Computed values

compound; symmetry; functional; density [g/cm³]; energy above competing phases [meV/atom]; cohesive energy [eV/atom]
Sn5Se4; P21/c, #14; r²SCAN+rVV10; 5.82; 97; 3.45